Calculated properties

Q: What does r2SCAN give for a Zn atom (bonded to 4 O; 3.30 Å from the defect) at interstitial H (charge -1; as H on metal; nearest metals Ga at 1.6 Å, Zn at 1.8 Å, Zn at 2.9 Å, Zn at 3.2 Å and Zn at 3.3 Å) in amorphous InGaZnO4 (remark: not checked against measurements; a learned potential made the glass; the structure isn't a minimum in HSE06; usually not the lowest form at this charge; without the cell's charged background, about 0.2 eV higher per unit of positive charge; with the core hole its sign may differ)?
A: The Zn 1s BE shift (initial state only) vs. mean Zn BE of the defect-free film is -0.37 eV and the initial-state contribution to the Zn 1s binding energy shift, referenced to the same atom with no defect present is -0.15 eV.